With r²SCAN+rVV10, we obtain for Ni-doped, O-deficient tetragonal HfO₂ (P42/nmc) with Ni on 9.38% of cation sites and compensating vacancies on 4.69% of O sites (stress-free, one quasi-random Hf29Ni3O61 cell) (remark: the tetragonal cell is distorted, and is tetragonal only on average) a mean Born charge of nickel of 2.20 e, a mean Born charge of hafnium of 5.16 e and a mean Born charge of oxygen of -2.56 e.

With r²SCAN+rVV10, we obtain for the P21/c monoclinic phase of HfO₂ with Ni dopants at 3.12% of cation sites and charge-neutralizing O vacancies at 1.56% of sites (stress-free, one quasi-random Hf31NiO63 cell) a mean Born charge of nickel of 2.25 e, a mean Born charge of hafnium of 5.12 e and a mean Born charge of oxygen of -2.55 e.